Task: estimate the r2SCAN+rVV10 result for Zr$_{5}$PbB$_{8}$Bi (space group P3m1).
Answer: crystal density 7.80 g/cm^3, formation energy ΔE$_{cp}$ relative to the most competing phases 57 meV atom⁻¹, atomisation energy per atom 6.61 eV atom⁻¹ and D(E$_{F}$) 0.24 per eV per atom

Q: What does BEEF-vdW give for Ba$_{2}$Pd$_{9}$Hg (space group P$\bar{6}$m2)?
A: The crystal density is 9.38 g/cm^3 and the D(E$_{F}$) is 1.03 per eV per atom.

Q: What does r2SCAN give for Hf$_{2}$ZrAl (space group I4/mmm)?
A: The crystal density is 9.54 g/cm^3, the formation energy ΔE$_{cp}$ relative to the most competing phases is 58 meV atom⁻¹, the atomisation energy per atom is 5.74 eV atom⁻¹ and the D(E$_{F}$) is 1.07 per eV per atom.

Task: estimate the PBEsol result for Ba$_{2}$Si (space group Pnma).
Answer: crystal density 4.62 g/cm^3, formation energy ΔE$_{cp}$ relative to the most competing phases -3 meV atom⁻¹ and D(E$_{F}$) 0.03 per eV per atom

Task: estimate the r2SCAN+rVV10 result for RaAc$_{5}$Sb$_{2}$Te$_{4}$ (space group P4/mmm).
Answer: crystal density 7.51 g/cm^3, formation energy ΔE$_{cp}$ relative to the most competing phases 30 meV atom⁻¹, atomisation energy per atom 4.76 eV atom⁻¹ and D(E$_{F}$) 0.38 per eV per atom

Q: What does r2SCAN+U give for Cu$_{3}$HfTa$_{3}$O$_{11}$ (space group C2/c)?
A: The crystal density is 8.42 g/cm^3.

Task: estimate the r2SCAN result for Pb$_{3}$HgRu$_{4}$O$_{14}$ (space group Pmna).
Answer: crystal density 8.76 g/cm^3, formation energy ΔE$_{cp}$ relative to the most competing phases -10 meV atom⁻¹, atomisation energy per atom 4.50 eV atom⁻¹ and D(E$_{F}$) 0.30 per eV per atom

Task: estimate the r2SCAN result for Li$_{2}$Zn$_{5}$RuMo$_{16}$O$_{56}$ (space group P1).
Answer: crystal density 3.32 g/cm^3 and atomisation energy per atom 5.27 eV atom⁻¹

Q: What does r2SCANh give for Ca$_{23}$PbW$_{7}$PoO$_{48}$ (space group P1)?
A: The crystal density is 5.43 g/cm^3 and the formation energy ΔE$_{cp}$ relative to the most competing phases is 16 meV atom⁻¹.

Q: What does r2SCAN give for Ti$_{4}$Fe$_{3}$Co (space group R$\bar{3}$m)?
A: The crystal density is 6.65 g/cm^3, the formation energy ΔE$_{cp}$ relative to the most competing phases is 7 meV atom⁻¹, the atomisation energy per atom is 4.95 eV atom⁻¹ and the D(E$_{F}$) is 0.35 per eV per atom.

Task: estimate the r2SCAN result for Ag$_{2}$In$_{2}$SF$_{6}$ (space group Fd$\bar{3}$m).
Answer: crystal density 5.52 g/cm^3, formation energy ΔE$_{cp}$ relative to the most competing phases 56 meV atom⁻¹ and atomisation energy per atom 3.70 eV atom⁻¹

Task: estimate the PBEsol result for La$_{3}$SbTe$_{3}$ (space group P2$_{1}$3).
Answer: crystal density 7.08 g/cm^3 and formation energy ΔE$_{cp}$ relative to the most competing phases -36 meV atom⁻¹

Q: What does r2SCAN give for Li2CaTiO4 (space group Pmn21)?
A: The crystal density is 2.92 g/cm^3, the formation energy ΔE$_{cp}$ relative to the most competing phases is 31 meV atom⁻¹ and the atomisation energy per atom is 5.59 eV atom⁻¹.

Q: What does r2SCAN0 give for Al$_{16}$Hf$_{7}$PO$_{39}$N (space group P1)?
A: The crystal density is 5.64 g/cm^3.

Q: What does r2SCAN give for Ba$_{2}$SrTeO$_{6}$ (space group R$\bar{3}$)?
A: The crystal density is 6.12 g/cm^3, the formation energy ΔE$_{cp}$ relative to the most competing phases is -45 meV atom⁻¹ and the atomisation energy per atom is 5.08 eV atom⁻¹.

Task: estimate the r2SCAN result for ScIr7 (space group Fm-3m).
Answer: crystal density 19.86 g/cm^3, formation energy ΔE$_{cp}$ relative to the most competing phases -60 meV atom⁻¹, atomisation energy per atom 7.13 eV atom⁻¹ and D(E$_{F}$) 0.62 per eV per atom

Q: What does r2SCAN+rVV10 give for Cs$_{2}$Sb$_{2}$TeS$_{3}$ (space group P$\bar{1}$)?
A: The crystal density is 4.42 g/cm^3 and the formation energy ΔE$_{cp}$ relative to the most competing phases is 14 meV atom⁻¹.

Task: estimate the HSEsol result for Cu$_{16}$Zn$_{8}$Sn$_{8}$OTe$_{7}$Se$_{24}$ (space group P1).
Answer: crystal density 5.81 g/cm^3

Task: estimate the r2SCAN result for Ti(CN$_{2}$)$_{2}$ (space group Pn$\bar{3}$m).
Answer: crystal density 1.17 g/cm^3, formation energy ΔE$_{cp}$ relative to the most competing phases 231 meV atom⁻¹ and atomisation energy per atom 5.92 eV atom⁻¹

Q: What does r2SCAN give for CaPaBi$_{2}$ (space group R$\bar{3}$m)?
A: The crystal density is 8.42 g/cm^3, the formation energy ΔE$_{cp}$ relative to the most competing phases is -27 meV atom⁻¹ and the atomisation energy per atom is 3.96 eV atom⁻¹.

Q: What does r2SCAN+U give for NiIn3V4O16 (space group P-1)?
A: The crystal density is 4.61 g/cm^3 and the formation energy ΔE$_{cp}$ relative to the most competing phases is 42 meV atom⁻¹.

Task: estimate the r2SCAN result for Zn$_{12}$ScHfTi$_{4}$O$_{7}$N$_{11}$ (space group Pc).
Answer: crystal density 5.52 g/cm^3, formation energy ΔE$_{cp}$ relative to the most competing phases 56 meV atom⁻¹ and atomisation energy per atom 4.64 eV atom⁻¹

Task: estimate the r2SCAN+U result for Ni17Rh2O20 (space group P-1).
Answer: crystal density 6.86 g/cm^3 and formation energy ΔE$_{cp}$ relative to the most competing phases 39 meV atom⁻¹

Q: What does HSE06 give for Zn$_{5}$Al$_{18}$O$_{32}$ (space group P$\bar{4}$2m)?
A: The crystal density is 4.23 g/cm^3.

Q: What does r2SCAN+rVV10 give for HgMo$_{2}$Te$_{4}$ (space group P$\bar{3}$m1)?
A: The crystal density is 8.08 g/cm^3, the formation energy ΔE$_{cp}$ relative to the most competing phases is 18 meV atom⁻¹ and the atomisation energy per atom is 3.46 eV atom⁻¹.

Q: What does r2SCAN give for FeCo3Al2 (space group P-3m1)?
A: The crystal density is 7.01 g/cm^3, the formation energy ΔE$_{cp}$ relative to the most competing phases is 26 meV atom⁻¹, the atomisation energy per atom is 4.75 eV atom⁻¹ and the D(E$_{F}$) is 0.34 per eV per atom.

Task: estimate the r2SCAN result for Ni$_{3}$InC (space group Cmcm).
Answer: crystal density 8.34 g/cm^3, formation energy ΔE$_{cp}$ relative to the most competing phases 131 meV atom⁻¹, atomisation energy per atom 4.76 eV atom⁻¹ and D(E$_{F}$) 0.40 per eV per atom

Task: estimate the r2SCAN result for Ba$_{3}$SrCaO(O$_{2}$)$_{4}$ (space group P4/nmm).
Answer: crystal density 5.13 g/cm^3, formation energy ΔE$_{cp}$ relative to the most competing phases 55 meV atom⁻¹ and atomisation energy per atom 4.74 eV atom⁻¹

When Sc2Te3 (hexagonal) is measured, the density is 5.29 g/cm³ (298 K).
Task: estimate the PBEsol result for Sc$_{2}$Te$_{3}$ (space group P2$_{1}$/m).
Answer: crystal density 5.45 g/cm^3, formation energy ΔE$_{cp}$ relative to the most competing phases 27 meV atom⁻¹ and D(E$_{F}$) 0.07 per eV per atom

Q: What does r2SCAN+rVV10 give for LaBr$_{2}$ (space group P$\bar{3}$m1)?
A: The crystal density is 4.95 g/cm^3, the formation energy ΔE$_{cp}$ relative to the most competing phases is 50 meV atom⁻¹, the atomisation energy per atom is 4.42 eV atom⁻¹ and the D(E$_{F}$) is 0.23 per eV per atom.

Q: What does r2SCAN give for VSi$_{4}$C$_{5}$ (space group I$\bar{4}$)?
A: The crystal density is 3.46 g/cm^3, the formation energy ΔE$_{cp}$ relative to the most competing phases is 259 meV atom⁻¹ and the atomisation energy per atom is 6.24 eV atom⁻¹.

Task: estimate the r2SCAN result for Ti$_{2}$TaGe$_{2}$C$_{2}$ (space group R$\bar{3}$m).
Answer: crystal density 7.91 g/cm^3, formation energy ΔE$_{cp}$ relative to the most competing phases 76 meV atom⁻¹, atomisation energy per atom 6.41 eV atom⁻¹ and D(E$_{F}$) 0.31 per eV per atom